First-principles data

When Al₃Ta(110)-Al surface carrying an atomic N adlayer (cell cross-section 1.4 nm^2) is calculated with RPBE//rev-vdW-DF2 (remark: not checked against measurements; the surface itself rearranges; at best metastable in rev-vdW-DF2; lies above a mixture of thinner and denser layers in rev-vdW-DF2; may be far too high, as forms that rebuild the surface were set aside), the E_f per adsorbate at 8.6 nm⁻² (average, referenced to N₂(g)) is -0.39 eV and the E_f per adsorbate at 10.8 nm⁻² (average, referenced to N₂(g)) is -0.31 eV.
We ran transition-state theory on HSE06-D3(BJ)//r²SCAN+rVV10 on the reaction O-H* + HfCp2Cl2 → O-Hf(C5H5)Cl2* + CpH (HfCp2Cl2 = dichlorobis(cyclopentadienyl)hafnium) at a full inhibitor layer of acetic acid (bound by AcOH + OH* → C2H3O2* + H2O; 6.7 per nm²), less one molecule per cell, on a-HfO₂ with a surface OH coverage of 6.7 per nm² (lateral cell area 1.19 nm², under 10 Pa of gas) (remark: not checked against measurements; a surface atom is drawn up, over an unknown barrier; from a constrained structure, not a true saddle; one patch of a glass that a learned potential made; the true top may be higher; with estimated vibrations) and found that its log10 of the net rate per site in s⁻¹ at 150 °C, ignoring competing reactions is -12.9, its log10 of the net rate per site in s⁻¹ at 250 °C, ignoring competing reactions is -10.8 and its log10 of the net rate per site in s⁻¹ at 350 °C, ignoring competing reactions is -9.4.
We ran transition-state theory on PBEsol with r²SCAN+rVV10's prefactor on a single Mo adatom on Cu(111) with Ni in a quarter of its top layer (remark: not checked against measurements; the added element's arrangement is assumed) and found that its k_hop per path along the easiest direction (T = 25 °C) is 1000 s⁻¹, its k_hop per path along the easiest direction (T = 100 °C) is 69000 s⁻¹, its k_hop per path along the easiest direction (T = 250 °C) is 8.4e+06 s⁻¹ and its k_hop per path along the easiest direction (T = 400 °C) is 1.2e+08 s⁻¹.
When a silver atom occupying a zinc lattice site in ZnO (total spin moment of 2 μB in the +1 charge state and 1 μB in the 0 charge state) is calculated with DD-r²SCAN (remark: such values missed their lab check), the PL FWHM (0 K, electron capture, initial charge +1) is 0.35 eV.
We ran ωB97M-V//ωB97X-D3(BJ) on the gas-phase dissociation SnMe2(OMe)2⁻ → SnMe(OMe)2 + CH3⁻ (remark: not checked against measurements) and found that its dissociation energy at 0 K is 3.02 eV.
We ran rev-vdW-DF2 on the reaction SiBr2N(CH3)2* → N(CH3)2* + SiBr2* on Si-terminated C49-TiSi2(021) (axes a < c < b) (remark: this method missed its lab check) and found that its E_TS − E_IS, with the adsorbed reactant as initial state is 0.38 eV.
When the gas-phase ion-pair formation e⁻ + Fe(CO)4(CNMe) → Fe(CO)3(CNMe)⁻ + CO⁺ + e⁻ (CNMe: methyl isocyanide) is calculated with r²SCAN-D4//ωB97X-D3(BJ) (remark: not checked against measurements; the double hybrid and the other functionals disagree), the thermochemical reaction threshold ΔE(0 K) is 13.65 eV.
When the reaction O-SiMe3* + ZnEt2 → O-ZnEt* + SiMe3Et (inhibitor's displacement; following O-H* + SiMe3(NMe2) → O-SiMe3* + HNMe2; the grafted Si is bonded to one O of the surface) on (0001)-oriented α-Al₂O₃ with a hydroxylated surface, 15.3 bridge-bonded OH per nm² (periodic surface cell, 1.37 nm²) is calculated with transition-state theory on rev-vdW-DF2//r²SCAN+rVV10 (remark: not checked against measurements; a lower path may exist), the log10 of the rate constant in s⁻¹ from the adsorbed state at 100 °C is -32.4, the log10 of the rate constant in s⁻¹ from the adsorbed state at 200 °C is -22.8, the log10 of the rate constant in s⁻¹ from the adsorbed state at 300 °C is -16.5 and the log10 of the rate constant in s⁻¹ from the adsorbed state at 400 °C is -12.1.
We ran r2SCAN on an O atom (bonded to 1 In, 2 Ga and 1 Zn; to 2 Ga and 1 Zn without the defect; 3.07 Å from the defect) at an O vacancy (charge +2; the missing O was bonded to 2 In, 1 Ga and 1 Zn; nearest metals Zn at 2.0 Å, In at 2.3 Å, In at 2.4 Å, Ga at 2.5 Å and Ga at 2.7 Å) in a-In–Ga–Zn–O with cation ratio In:Ga:Zn = 4:2:3 (remark: not checked against measurements; a learned potential made the glass; without the cell's charged background, about 0.2 eV higher per unit of positive charge; with the core hole its sign may differ) and found that its O 1s binding energy shift in the initial-state approximation, relative to the O mean in the pristine film is 0.39 eV and its initial-state ΔBE(O 1s) vs. the same atom without the defect is 0.21 eV.
We ran HSE06 on r²SCAN geometries on an In atom (with a share of the trapped electrons; neighbours O at 2.10, 2.16 and 2.35 Å; nearest metal Zn at 2.76 Å; 2.58 Å from the defect) at interstitial H (charge -1; as a hydroxyl; nearest metals Ga at 2.4 Å, Zn at 2.5 Å, Zn at 2.5 Å, In at 2.6 Å and Ga at 2.8 Å) in a-In–Ga–Zn–O with cation ratio In:Ga:Zn = 1:2:1 (remark: such values missed their lab check, which had only other elements; a learned potential made the glass; metals trap two of the electrons, and in HSE06 such forms are almost never as stable as charge +1) and found that its ¹¹⁵In quadrupole coupling C_Q (eQV_zz/h) is 425 MHz and its EFG asymmetry parameter η is 0.82.
When a Ru monomer on bare AlN(101̄0) is calculated with transition-state theory on PBEsol with r²SCAN+rVV10's prefactor (remark: the same calculation in r2SCAN+rVV10 missed its lab check on barriers; assumes that the spin changes freely along the path; functionals disagree on its spin), the single-path hopping rate in the second most favourable direction at 25 °C is 4.2e-16 s⁻¹, the single-path hopping rate in the second most favourable direction at 100 °C is 1.4e-10 s⁻¹, the single-path hopping rate in the second most favourable direction at 250 °C is 0.00029 s⁻¹ and the single-path hopping rate in the second most favourable direction at 400 °C is 0.93 s⁻¹.
When an O atom (neighbours Ga at 1.85 Å (which has 4 O), Zn at 2.00 Å (4 O), Zn at 2.03 Å (3 O), In at 2.32 Å (5 O); 2.37 Å from the defect) at an O vacancy holding one H (charge -1; as H on metal; the missing O was bonded to 2 Ga and 2 Zn; nearest metals Ga at 1.8 Å, Ga at 2.2 Å, Zn at 2.4 Å, Zn at 2.6 Å and Zn at 2.9 Å) in a-In–Ga–Zn–O with cation ratio In:Ga:Zn = 1:3:6 is calculated with HSE06 on r²SCAN geometries (remark: such values missed their lab check; a learned potential made the glass; metals trap two of the electrons, and in HSE06 such forms are almost never as stable as charge +1), the ¹⁷O QCC (C_Q) is -3.68 MHz and the EFG asymmetry parameter η is 0.43.